First-principles data

CaCu2Sb2 (space group I4/mmm) | DFT-r2SCAN | colour parameter L* 73 | colour parameter a* -2 | yellowness (b*) -6 | CIE 1976 a,b chroma 6
Ag1 Ge3 Zr5 (space group P6<sub>3</sub>/mcm, hexagonal) | DFT-r2SCAN | colour parameter L* 77 | colour parameter a* -2 | yellowness (b*) 7 | CIE 1976 a,b chroma 7